Simulation summary

2D heterostructure ZrSe<sub>3</sub>/HgI<sub>2</sub>
functional: r²SCAN+rVV10 with HSE06 band edges
CBM of ZrSe<sub>3</sub> relative to HgI<sub>2</sub>: -0.666 eV

2D heterostructure SnS/Mo<sub>0.75</sub>W<sub>0.25</sub>Se<sub>2</sub>
functional: r²SCAN+rVV10 with HSE06 band edges
CBM of SnS relative to Mo<sub>0.75</sub>W<sub>0.25</sub>Se<sub>2</sub>: 0.715 eV

2D heterostructure GeSe/GaTe
functional: r²SCAN+rVV10 with HSE06 band edges
CBM of GeSe relative to GaTe: 0.406 eV

2D heterostructure WS<sub>2</sub>/In2Se3-up
functional: r²SCAN+rVV10 with HSE06 band edges
CBM of WS<sub>2</sub> relative to In<sub>2</sub>Se<sub>3</sub>-up: 1.45 eV

2D heterostructure InOBr/WTeSe
functional: r²SCAN+rVV10 with HSE06 band edges
CBM of InOBr relative to WTeSe: -0.334 eV

2D heterostructure Mg(OH)<sub>2</sub>/In2Se3-tet
functional: r²SCAN+rVV10 with HSE06 band edges
CBM of Mg(OH)<sub>2</sub> relative to In<sub>2</sub>Se<sub>3</sub>-tet: 3.02 eV

2D heterostructure InSe/MoTe<sub>2</sub>
functional: r²SCAN+rVV10 with HSE06 band edges
CBM of InSe relative to MoTe<sub>2</sub>: -0.291 eV

2D heterostructure Mo<sub>0.25</sub>W<sub>0.75</sub>Se<sub>2</sub>/MoS<sub>2</sub>
functional: r²SCAN+rVV10 with HSE06 band edges
CBM of Mo<sub>0.25</sub>W<sub>0.75</sub>Se<sub>2</sub> relative to MoS<sub>2</sub>: 0.543 eV

WTe2 on Mo0.25W0.75S2
functional: r²SCAN+rVV10 with HSE06 band edges
CBM of WTe<sub>2</sub> relative to Mo<sub>0.25</sub>W<sub>0.75</sub>S<sub>2</sub>: 0.281 eV

2D heterostructure PtSe<sub>2</sub>/MoTe<sub>2</sub>
functional: r²SCAN+rVV10 with HSE06 band edges
CBM of PtSe<sub>2</sub> relative to MoTe<sub>2</sub>: -0.271 eV

2D heterostructure LaOCl/MoTe<sub>2</sub>
functional: r²SCAN+rVV10 with HSE06 band edges
CBM of LaOCl relative to MoTe<sub>2</sub>: 1.52 eV

CdBr2 on HfS3
functional: r²SCAN+rVV10 with HSE06 band edges
CBM of CdBr<sub>2</sub> relative to HfS<sub>3</sub>: 1.09 eV

2D heterostructure MoSTe/PtSSe
functional: r²SCAN+rVV10 with HSE06 band edges
CBM of MoSTe relative to PtSSe: 0.544 eV

2D heterostructure SnSe<sub>2</sub>/PtSeS
functional: r²SCAN+rVV10 with HSE06 band edges
CBM of SnSe<sub>2</sub> relative to PtSeS: -0.526 eV

2D heterostructure PbI<sub>2</sub>/MoSi<sub>2</sub>N<sub>4</sub>
functional: r²SCAN+rVV10 with HSE06 band edges
CBM of PbI<sub>2</sub> relative to MoSi<sub>2</sub>N<sub>4</sub>: -0.676 eV

2D heterostructure ZrNBr/GaS
functional: r²SCAN+rVV10 with HSE06 band edges
CBM of ZrNBr relative to GaS: -0.909 eV